DFT results

r²SCAN+rVV10 predicts that the etch step (*Ge)GeHF2 + HF(g) → *GeH + GeHF3(g) (HF breaking the last Ge-Ge back bond) on Ge(111) surface with each topmost Ge atom bonded to one H atom (in-plane cell area of 1.25 nm²) has a change in outward dipole moment per cell from the initial surface to the transition state of 0.05 e Å, a Hirshfeld (stockholder) charge of the reacting fluorine atom in the activated complex of -0.22 e, a Hirshfeld (stockholder) charge of the reacting hydrogen atom in the activated complex of 0.02 e and an outward surface dipole change per cell from before to after the step, with any gas-phase product removed of 0.27 e Å.

r²SCAN+rVV10 predicts that the etch step (*Si)(*SiH)2SiF + H2O2(g) → (*SiH)2SiF(OH) + *Si(OH) (H2O2 breaking the Si-Si back bond) on Si(110) surface with each topmost Si atom bonded to one H atom (in-plane cell area of 1.25 nm²) has an outward surface dipole change per cell from before to after the step, with any gas-phase product removed of 0.15 e Å.